O-covered TiN(111) (1 ML O in the sites the next N layer would occupy), 1/3 of the O carrying H, MoCl5 adsorbed, 0.93 nm² surface unit cell by optB88-vdW//r2SCAN+rVV10 (remark: not checked against measurements; includes a rearrangement of the surface) → adsorption energy of the intact molecule, negative when bound -2.00 eV
a-In–Ga–Zn–O with cation ratio In:Ga:Zn = 4:2:3, O atom (bonded to 3 In and 1 Ga at 1.86 to 2.40 Å), defect-free, melt-quenched sample 2 by r2SCAN with semicore states (remark: such values missed their lab check; a learned potential made the glass) → C_Q (e²qQ/h) of ¹⁷O 2.78 MHz
clean RuAl(110), W atom (in Cl4W; bonded to 4 Cl, and to 2 Ru and 2 Al of the surface) of reacted WCl6 (split into Cl4W (on Al and Ru) and 2 × Cl (on Al and Ru)), adsorption density 1.00 nm⁻² by r2SCAN on r2SCAN+rVV10 geometries (remark: other products may be lower) → W Bader charge (ground state) 1.52 e, Bader charge on W in the core-hole state, including the charge of the hole 1.05 e, increase in the adsorbate's Bader electron population with the core hole (an overestimate of the charge transfer) 1.29
Si2 Ta1 (space group P6222), V(Ta) by PBEsol + dilute-defect thermodynamics (remark: not checked against measurements) → E_f,eff (low T, stoichiometric composition) 2.05 eV
amorphous In2O3, In atom (bonded to 5 O at 2.10 to 2.20 Å), defect-free, quenched sample 4 by LAK on r2SCAN geometries (remark: such values missed their lab check, which had only other elements; a learned potential made the glass) → ¹¹⁵In quadrupolar coupling constant C_Q -147 MHz
gas-phase reaction Ta(NMe2)5 + HF → TaF(NMe2)4 + HNMe2 by ωB97M(2)//PBE0-D3(BJ) (remark: not checked against measurements; the reactants first form a complex; the barrier from the reactants' complex may be much higher) → apparent enthalpy barrier of the single step at 298 K, relative to infinitely separated reactants -38.6 kJ mol⁻¹
wurtzite AlN (space group P63mc), B(Al)–V(Al) complex, charge 0, spin 3/2, about C1 symmetry, nucleus: N with 3 Al at 1.86 to 1.88 Å, 3.51 Å from the atom with the most spin by DD-PBE0 on HSE06 geometries → ¹⁴N isotropic hyperfine coupling constant 10.2 MHz, ¹⁴N anisotropic hyperfine constant b (A∥ = a + 2b) 10.9 MHz, ¹⁴N NQCC 4.74 MHz, atomic spin population (Voronoi partitioning) 0.714 electrons
amorphous Ga-Zn-O with Ga:Zn = 1:2, O atom (bonded to 2 Ga and 2 Zn; 3.59 Å from the defect) at interstitial H (charge +1; as a hydroxyl; nearest metals Ga at 2.4 Å, Zn at 2.5 Å, Zn at 2.5 Å, Zn at 2.6 Å and Zn at 2.8 Å) by LAK on r2SCAN geometries (remark: such values missed their lab check; a learned potential made the glass; includes a lasting rearrangement of the glass) → C_Q (e²qQ/h) of ¹⁷O -3.00 MHz